Calculated properties

Q: What does HSE06 give for the point defect Mg_{Li} in tetragonal Li2BaAs2 (I4/mmm, No. 139) (1 in 18) (remark: doubtful)?
A: The calculated widest band gap in the vicinity of the Fermi level is 0.373 eV and the net magnetic moment of the simulation cell (spin only) is 1 μB.